DFT results

compound; space group; method; remark; CBM effective mass [m0]
Zn5Se2Te3; I-4m2, #119; TM; -; 0.11
AuAlS2; Pccm, #49; rev-vdW-DF2; -; 0.35
Be2HgZnS4; P3m1, #156; MGGAC; -; 0.38
Ba2MgTe2F2; P-4m2, #115; HLE17; -; 0.40
Ga2TaNbO8; Cm; AM05; doubtful; 1.74
BaCaOS; P63mc, #186; r2SCAN+D3(BJ)-ATM; -; 0.38
RbKO; R-3m, #166; r2SCAN; -; 0.39
RbZnAs; P-6m2, #187; PBEsol; doubtful: the gap is so narrow that the bands may be inverted; 0.04
Be3CdTe4; Cm, #8; OFR2; -; 0.46
CdIn2SiP4; I-42m, #121; LDA; -; 0.11
RbLiHgTe2; Cmme, #67; r2SCAN; -; 0.38
Mo3S2SeTe3; Cm, #8; LDA; -; 0.59